First-principles data

Li₂CdPb [F4̄3m]
functional: DFT-r2SCAN
rigidity modulus: 16.2 GPa
Young modulus: 42.4 GPa
lateral contraction ratio ν: 0.31
density: 6.69 g/cc
bulk modulus of elasticity: 36.4 GPa
A_U: 6.7